First-principles data

According to r²SCAN+rVV10, the etch step (*Ge)2GeH2 + H(g) → (*Ge)GeH3 + *Ge• (H• breaking the Ge-Ge back bond; once the site has reacted with 1 H2) on Ge(100)-(2×1), with one H on each dimer atom (1.28 nm² cell) (remark: its k-points omit Γ, so the gap may be too wide) has a highest occupied level of the slab (before the step, relative to vacuum) of -4.93 eV and a lowest unoccupied level of the slab (before the step, relative to vacuum) of -3.45 eV. At the r²SCAN+rVV10 level, the etch step (*Si)(*SiH)2Si• + HF(g) → (*Si)(*SiH)2SiF + H(g) (the dangling bond taking F from HF) on Si(110) with a monolayer of H (one on each outermost Si atom) (periodic slab with a lateral area of 1.25 nm²) (remark: its k-points omit Γ, so the gap may be too wide) shows a highest occupied level of the slab (before the step, relative to vacuum) of -5.07 eV, a lowest unoccupied level of the slab (before the step, relative to vacuum) of -3.86 eV, a highest occupied level of the slab (after the step, with any gaseous product gone, relative to vacuum) of -5.45 eV and a lowest unoccupied level of the slab (after the step, with any gaseous product gone, relative to vacuum) of -3.37 eV. According to r²SCAN+rVV10, the etch step (*N)SiF3 + HCl(g) → *NH + SiClF3(g) (HCl breaking the last Si-N back bond; once the site has reacted with 2 HF) on Si3N4 (amorphous, surface NH2: 4.3 nm⁻², surface NH: 4.3 nm⁻²) (initial d(Si-F) = 1.57, 1.58, 1.59 Å and d(Si-N) = 1.68 Å at the reacting Si, 1.68 Å bond broken, cell area 1.16 nm²) (remark: its edge-sharing tetrahedra may be unusually reactive; one patch of a glass that a learned potential made; one site of one small amorphous model; the reference surface relaxed to a lower form; the surface is metastable, as it has a lower form) has a highest occupied level of the slab (after the step, with any gaseous product gone, relative to vacuum) of -4.53 eV, a lowest unoccupied level of the slab (after the step, with any gaseous product gone, relative to vacuum) of -0.73 eV and a change in the cell's outward dipole (after the step, with any gaseous product gone, from the surface before the step) of 0.36 e Å. At the r²SCAN+rVV10 level, the etch step (*O)3Si(OH) + HCl(g) → (*O)3SiCl + H2O(g) (HCl replacing OH) on SiO2 (amorphous) with 2.1 × 10¹⁴ OSiMe3/cm² and 2.1 × 10¹⁴ OH/cm² (Si center with Si-O distances of 1.60, 1.61, 1.62 and 1.65 Å before reaction, 1.62 Å bond cleaved, 1.45 nm² simulation cell) (remark: one patch of a glass that a learned potential made; one site of one small amorphous model) shows a highest occupied level of the slab (before the step, relative to vacuum) of -7.00 eV, a lowest unoccupied level of the slab (before the step, relative to vacuum) of -1.40 eV, a highest occupied level of the slab (after the step, with any gaseous product gone, relative to vacuum) of -6.98 eV and a lowest unoccupied level of the slab (after the step, with any gaseous product gone, relative to vacuum) of -1.31 eV. According to r²SCAN+rVV10, the etch step *OH + *OH → *O + H2O(g) (H2O forming from OH and a neighbouring OH; once the site has reacted with 2 HF) on bare hexagonal La2O3(0001) (1.20 nm² cell) (remark: other bonds change too) has a highest occupied level of the slab (after the step, with any gaseous product gone, relative to vacuum) of -5.74 eV, a lowest unoccupied level of the slab (after the step, with any gaseous product gone, relative to vacuum) of -1.40 eV and a change in the cell's outward dipole (after the step, with any gaseous product gone, from the surface before the step) of -0.06 e Å. At the r²SCAN+rVV10 level, a neutral P atom on N's site in bare AlN(0001) with a (2×2) Al adatom reconstruction (periodic cell with a 1.00 nm² cross section) (remark: includes a rearrangement of the surface; its k-points omit Γ, so the gap may be too wide) shows a highest occupied level of the slab (with P in the fourth atomic layer, relative to vacuum) of -4.42 eV, a lowest unoccupied level of the slab (with P in the fourth atomic layer, relative to vacuum) of -3.04 eV, a highest occupied level of the slab (with P in the sixth atomic layer, relative to vacuum) of -4.48 eV and a lowest unoccupied level of the slab (with P in the sixth atomic layer, relative to vacuum) of -3.00 eV. At the r²SCAN+rVV10 level, the reaction O-H* + InMe2(dmp) → O-InMe(dmp)* + CH4 (first ligand exchange; dmp = 3-dimethylaminopropyl) on amorphous InGaZnO4 surface with 6.9 OH groups per square nanometer (periodic cell with a 1.16 nm² cross section) (remark: one patch of a glass that a learned potential made) shows a highest occupied level of the slab (after the step, with any gaseous product gone, relative to vacuum) of -5.29 eV, a lowest unoccupied level of the slab (after the step, with any gaseous product gone, relative to vacuum) of -3.45 eV and a change in the cell's outward dipole (after the step, with any gaseous product gone, from the surface before the step) of 0.36 e Å. According to r²SCAN+rVV10, the reaction GaCl(g) → GaCl* (adsorption of a growth species) on β phase of the c(4×4) reconstruction of clean AlAs(001) (periodic cell with a 1.28 nm² cross section) (remark: a bond of the slab itself opens; its k-points omit Γ, so the gap may be too wide) has a highest occupied level of the slab (before adsorption, relative to vacuum) of -5.33 eV, a lowest unoccupied level of the slab (before adsorption, relative to vacuum) of -4.16 eV, a highest occupied level of the slab (with the molecule adsorbed, relative to vacuum) of -5.43 eV and a lowest unoccupied level of the slab (with the molecule adsorbed, relative to vacuum) of -4.65 eV. According to r²SCAN+rVV10, the reaction CH3* + H* → CH4(g) (recombinative desorption) at two top atoms that face each other across a trough (Ga-CH3 and P-H) on otherwise clean GaP(110) surface (periodic cell with a 1.25 nm² cross section) (remark: its k-points omit Γ, so the gap may be too wide) has a highest occupied level of the slab (before the step, relative to vacuum) of -5.58 eV, a lowest unoccupied level of the slab (before the step, relative to vacuum) of -3.82 eV and a highest occupied level of the slab (after the step, with any gaseous product gone, relative to vacuum) of -5.79 eV. At the r²SCAN+rVV10 level, the reaction PH2* → PH* + H* (decomposition of an adsorbed fragment; the group's H moves to a surface C atom that is two bonds from its site) at two neighbouring top atoms (C-PH2 and bare C) on diamond(111) that is otherwise H-covered (periodic cell with a 0.88 nm² cross section) (remark: its k-points omit Γ, so the gap may be too wide) shows a highest occupied level of the slab (before the step, relative to vacuum) of -4.35 eV and a lowest unoccupied level of the slab (before the step, relative to vacuum) of -2.14 eV. According to r²SCAN+rVV10, the etch step *Al + *OH + HF(g) → *Al-F + H2O(g) (HF turning OH into H2O; once the site has reacted with 1 HF) on bare α-Al2O3(1-102) (1.22 nm² cell) has a highest occupied level of the slab (after the step, with any gaseous product gone, relative to vacuum) of -7.47 eV, a lowest unoccupied level of the slab (after the step, with any gaseous product gone, relative to vacuum) of -3.49 eV and a change in the cell's outward dipole (after the step, with any gaseous product gone, from the surface before the step) of -0.51 e Å. According to r²SCAN+rVV10, the reaction O-H* + Zr(OtBu)4 → O-Zr(OtBu)3* + tBuOH (first ligand exchange) on hydroxylated monoclinic ZrO2(-111), with 4.5 bridging OH per nm² (1.33 nm² cell) has a highest occupied level of the slab (after the step, with any gaseous product gone, relative to vacuum) of -5.62 eV, a lowest unoccupied level of the slab (after the step, with any gaseous product gone, relative to vacuum) of -1.31 eV and a change in the cell's outward dipole (after the step, with any gaseous product gone, from the surface before the step) of 0.59 e Å. According to r²SCAN+rVV10, the etch step *Ge + *OH + HBr(g) → *Ge-Br + H2O(g) (HBr turning OH into H2O; once the site has reacted with 1 HBr) on bare rutile GeO2(110) (1.07 nm² cell) (remark: sensitive to the slab's thickness) has a highest occupied level of the slab (before the step, relative to vacuum) of -7.97 eV, a lowest unoccupied level of the slab (before the step, relative to vacuum) of -5.82 eV and a change in the cell's outward dipole (at the transition state, from the surface before the step) of 0.11 e Å. At the r²SCAN+rVV10 level, the etch step *GaF + *NH + HF(g) + HF(g) → *GaF-F + *NH-H + HF(g) (HF splitting its H-F bond over GaF and NH, with a second HF as the proton's relay) on GaN(10-10) surface passivated with one fluorine atom on every top-layer gallium and one hydrogen atom on every top-layer nitrogen (periodic slab with a lateral area of 0.99 nm²) shows a highest occupied level of the slab (before the step, relative to vacuum) of -8.09 eV, a lowest unoccupied level of the slab (before the step, relative to vacuum) of -5.20 eV, a highest occupied level of the slab (after the step, with any gaseous product gone, relative to vacuum) of -8.24 eV and a lowest unoccupied level of the slab (after the step, with any gaseous product gone, relative to vacuum) of -5.41 eV. At the r²SCAN+rVV10 level, the etch step *GaCl + Cl2(g) → *GaCl-Cl + Cl (on 1 As), where Cl is shared with Ga (Cl2 splitting its Cl-Cl bond; once the site has reacted with 1 Cl2) on bare GaAs(110) (1.35 nm² cell) (remark: its k-points omit Γ, so the gap may be too wide) shows a highest occupied level of the slab (before the step, relative to vacuum) of -5.94 eV and a lowest unoccupied level of the slab (before the step, relative to vacuum) of -4.24 eV. According to r²SCAN+rVV10, the reaction O-H* + AlEt3 → O-AlEt2* + C2H6 (first ligand exchange) on hydroxylated monoclinic HfO2(001) surface bearing 7.6 bridging OH per nm² (periodic cell with a 1.06 nm² cross section) has a highest occupied level of the slab (before the step, relative to vacuum) of -7.11 eV, a lowest unoccupied level of the slab (before the step, relative to vacuum) of -2.31 eV and a change in the cell's outward dipole (at the transition state, from the surface before the step) of 0.12 e Å. At the r²SCAN+rVV10 level, the etch step (*Ge)(*Si)Ge(OH)2 + H2O(g) + H2O(g) → (*Ge)Ge(OH)3 + *SiH + H2O(g) (H2O breaking the Ge-Si back bond, with a second H2O as the proton's relay; once the site has reacted with 1 H2O) on Si0.5Ge0.5(100)-(2×1), with one H on each dimer atom (at the Ge that starts bonded to O at 1.79, O at 1.80, Si at 2.40 and Ge at 2.44 Å, whose 2.40 Å bond breaks, 1.22 nm² cell) (remark: its k-points omit Γ, so the gap may be too wide; one random arrangement of the alloy) shows a highest occupied level of the slab (before the step, relative to vacuum) of -5.06 eV, a lowest unoccupied level of the slab (before the step, relative to vacuum) of -3.37 eV and a highest occupied level of the slab (after the step, with any gaseous product gone, relative to vacuum) of -5.26 eV. At the r²SCAN+rVV10 level, a neutral N atom on Si's site in H-covered Si(001)-2×1, strained by −3.0% in its plane (2.22 nm² cell) (remark: includes a rearrangement of the surface; its k-points omit Γ, so the gap may be too wide) shows a highest occupied level of the slab (with N in the third atomic layer (between the dimer rows), relative to vacuum) of -4.89 eV, a lowest unoccupied level of the slab (with N in the third atomic layer (between the dimer rows), relative to vacuum) of -4.03 eV and a highest occupied level of the slab (with N in the third atomic layer (under a dimer row), relative to vacuum) of -4.86 eV. According to r²SCAN+rVV10, the etch step *ZnF2 + HCl(g) → *ZnF2-Cl + H (on 1 O), where Cl is shared with Zn (HCl splitting its H-Cl bond) on wurtzite ZnO(10-10), fluorinated, F coverage 11.9 nm⁻² (periodic slab with a lateral area of 1.34 nm²) (remark: the surface is metastable, as it has a lower form) has a highest occupied level of the slab (before the step, relative to vacuum) of -7.96 eV, a lowest unoccupied level of the slab (before the step, relative to vacuum) of -6.21 eV and a change in the cell's outward dipole (with the products adsorbed, from the surface before the step) of 0.09 e Å.